## diffusion of the pair of substitutional S and a vacancy on Al sites along the Σ3 (111)[1-10] symmetric tilt grain boundary in CsCl-type RhAl
r2SCAN results
remark: not checked against measurements
E_seg relative to the same defect in bulk RhAl (negative = bound): -1.97 eV